Computed values

compound	space group	case	functional	remark	result
dhcp Pd	P6_3/mmc, no. 194	under uniaxial strain of -0.8% in the [11-20] direction	DFT (PBEsol)	-	electronic density of states near the Fermi level (within about 0.2 eV) 2.129 states/eV per atom; average band velocity magnitude at EF 2.425 10⁵ m/s; strain energy per atom 0.403 meV atom⁻¹; σ_uniaxial (tensile > 0) -1.304 GPa
Ge3 Sn1	R-3m, no. 166	+3% [11-20] uniaxial strain, lateral dimensions fixed	DFT (PBEsol)	-	electronic density of states near the Fermi level (within about 0.2 eV) 0.074 states/eV per atom; strain energy per atom 7.396 meV atom⁻¹; σ_uniaxial (tensile > 0) 3.006 GPa
Cd1 Pb2 Sn1 Te4	P4mm, no. 99	-	vdW-DF3-opt2	-	electronic density of states near the Fermi level (within about 0.2 eV) 0.144 states/eV per atom
ZrTe	P-6m2	-	AM05	-	electronic density of states near the Fermi level (within about 0.2 eV) 0.145 states/eV per atom
TiRuAl4	Cmmm	-	r2SCAN meta-GGA	-	electronic density of states near the Fermi level (within about 0.2 eV) 0.356 states/eV per atom
N4 Ta1 Ti1 Zr2	Cmmm, no. 65	-	r2SCAN meta-GGA	-	electronic density of states near the Fermi level (within about 0.2 eV) 0.407 states/eV per atom
Cl6 Mo1 Na1	R-3, no. 148	-	DFT (PBEsol)	-	electronic density of states near the Fermi level (within about 0.2 eV) 0.674 states/eV per atom; spin polarization P close to the Fermi level 99.42 %; maximum site-projected spin moment 0.730 Bohr magnetons
Ag1 In1 Sn8	C222, no. 21	in the unit cell of AgAuSn8	r2SCAN meta-GGA	-	electronic density of states near the Fermi level (within about 0.2 eV) 0.446 states/eV per atom
Au2 Ca1 Mg1	P4/mmm, no. 123	-	MGGAC	-	electronic density of states near the Fermi level (within about 0.2 eV) 0.379 states/eV per atom; average band velocity magnitude at EF 8.603 10⁵ m/s
N1 Zn1 Zr2	Cmcm, no. 63	-	rev-vdW-DF2	-	electronic density of states near the Fermi level (within about 0.2 eV) 0.502 states/eV per atom
Al1 Ba1 Cu2	R-3m, no. 166	-	LAK	-	electronic density of states near the Fermi level (within about 0.2 eV) 0.508 states/eV per atom; average band velocity magnitude at EF 5.828 10⁵ m/s
Ni2 Pd1 S4	Cmmm, no. 65	-	optB86b-vdW	-	electronic density of states near the Fermi level (within about 0.2 eV) 0.545 states/eV per atom
Au2 Mg1 Y1	P6_3/mmc, no. 194	-	vdW-DF	-	electronic density of states near the Fermi level (within about 0.2 eV) 0.639 states/eV per atom
Hf1 Pd1 Ti1	P4/nmm, no. 129	in the unit cell of HfTiCu	HSE06 hybrid DFT	-	electronic density of states near the Fermi level (within about 0.2 eV) 0.576 states/eV per atom
Ag1 Al7 Ca2	P4mm, no. 99	-	r2SCAN meta-GGA	-	electronic density of states near the Fermi level (within about 0.2 eV) 0.213 states/eV per atom
TiCu2Al	Fm-3m	+0.8% biaxial strain in the (001) plane	HISS	-	electronic density of states near the Fermi level (within about 0.2 eV) 0.316 states/eV per atom; average band velocity magnitude at EF 6.836 10⁵ m/s; strain energy per atom 0.586 meV atom⁻¹; average in-plane normal stress (+ tensile, − compressive) 0.748 GPa
Te2 V1	P-3m1, no. 164	under +1.2% shear between [1-100] and [0001]	r²SCAN+D3(BJ)	doubtful: the cells may be in different spin or electronic states, so their differences needn't come from the stated change	electronic density of states near the Fermi level (within about 0.2 eV) 0.664 states/eV per atom; average band velocity magnitude at EF 2.581 10⁵ m/s; spin polarization P close to the Fermi level 70.03 %; maximum site-projected spin moment 1.640 Bohr magnetons; strain energy per atom -0.855 meV atom⁻¹; tangential stress 0.106 GPa
Ni1 Pd1 Sn4	P4/mmm, no. 123	P = 2 GPa	DFT (PBEsol)	-	electronic density of states near the Fermi level (within about 0.2 eV) 0.429 states/eV per atom
In2 Ni3 Se2	R-3m, no. 166	P = 4 GPa	r2SCAN meta-GGA	-	electronic density of states near the Fermi level (within about 0.2 eV) 0.490 states/eV per atom
TiAl3	Pmmm	-	DFT-LDA	-	electronic density of states near the Fermi level (within about 0.2 eV) 0.534 states/eV per atom
Mo2 Nb1 Si2	P4/mbm, no. 127	-	HSE06 hybrid DFT	-	electronic density of states near the Fermi level (within about 0.2 eV) 0.527 states/eV per atom
TaHfW3	I4mm	-	r2SCAN meta-GGA	-	electronic density of states near the Fermi level (within about 0.2 eV) 0.845 states/eV per atom; Drude ħω_p (rms average over x, y and z) 6.353 eV; unscreened plasma energy in the basal plane 6.964 eV; mean ρ0 × λ over crystal directions 7.377 10⁻¹⁶ Ω m²; ab-plane ρ × λ 6.148 10⁻¹⁶ Ω m²; ρ0λ along c 12.29 10⁻¹⁶ Ω m²
Cu1 Si1 Sr2	R3m, no. 160	-	DFT-LDA	-	electronic density of states near the Fermi level (within about 0.2 eV) 0.830 states/eV per atom
Ir3 Mg1	Cmmm, no. 65	-	HSE06 hybrid DFT	-	electronic density of states near the Fermi level (within about 0.2 eV) 0.554 states/eV per atom; average band velocity magnitude at EF 6.318 10⁵ m/s; GH 149.9 GPa; VRH-averaged elastic modulus E 381.3 GPa; ν_VRH 0.272; isotropic aggregate VP 5.223 km s⁻¹